HSE06 ΔSCF gives a Ga atom (bonded to 3 N at 1.87 to 1.89 Å; 2.3 Å from the defect's centre; 1.1 Å into the GaN from the interface at the Ga face (0001) of GaN) at an O vacancy (charge +2; 0.7 Å into the amorphous SiO2 from the interface at the Ga face (0001) of GaN) in a stack of SiO<sub>2</sub>/GaN stack with interfaces on the polar GaN faces (remark: atoms' shifts narrowly missed their lab check; one small model of the interface) a core-level Ga 2p binding-energy shift (relative to the mean line inside the GaN without the defect) of 1.91 eV.
HSE06 predicts that an As vacancy with added F near the interface of Al2O3 on Ga-terminated GaAs(001) (1.7 Å into the GaAs from interface 1, the upper cation-terminated (001) face of GaAs against Al2O3) (remark: one site in one model; its depth differs with its charge) has a net spin moment (charge state 0) of 0.00 μB, a length of the F atom's shortest bond, to Ga (charge state 0) of 1.914 Å and an intrinsic atomic orbital (IAO) charge of the F atom (charge state 0) of -0.48 e.